- Ag$_2$Cu$_5$Al$_5$ (P3m1, no. 156), gallium substitutional on aluminum (Ga$_\text{Al}$) (site 4 of 5), dopant: Ga, 20%: r2SCAN a 2.782 Å, c 25.52 Å, doped-site bond distance d$_{avg}$, averaged over the 12 nearest neighbours 2.749 Å, change in average atomic volume 0.453 %
- NiB (C2/c, no. 15): r2SCAN a 4.154 Å, unit-cell edge length b 4.154 Å, c 7.621 Å
- RbTlI2 (R3m): HSE06 a 5.039 Å, c 26.37 Å
- Ba2HoTaO6 (I4/m): PBEsol a 5.912 Å, c 8.439 Å